Calculated properties

| Crystal | Case | Functional | Remark | Lasting energy change (of the relaxed slab and whatever left it, at rest, over the untouched slab and the free projectile) [eV] |
|---|---|---|---|---|
| hydroxylated monoclinic HfO2(-111), with 2.3 terminal OH and 2.3 bridging OH per nm², after adding 3.1 HF per nm² | one impact of a neutral 25 eV Ar atom, normal incidence, aim point 0.1 Å from the highest-lying Hf, line–atom distances 0.69 Å (F, 0.3 Å above top) and 0.10 Å (Hf, 1.6 Å below top), 0 K slab | PBEsol on r²SCAN geometries | not checked against measurements; one trajectory, not a mean | 3.29 |